compound & space group & system & theory & remark & result \\
\hline
monoclinic ScOF & P21/c & (010) surface, 5.1 Å film & r²SCAN & - & surface energy 2.20 J/m2 \\
orthorhombic Ta$_{3}$WMo$_{2}$ & No. 65 & - & HSE06 & doubtful: it includes the strain energy of another functional's geometry & formation energy -0.09 eV/atom \\
tetragonal ZnAs$_{2}$ & No. 96 & mercury-for-zinc substitution (HgZn), 1 in every 16 substituted & r²SCAN & - & substitution energy 0.91 eV \\
hexagonal La$_{5}$Sb$_{3}$Br & No. 193 & neutral vacant antimony site (VSb), 36-atom cell, μ$_{i}$ = μ$_{i}$(pure element) & PBEsol & - & formation energy 4.09 eV \\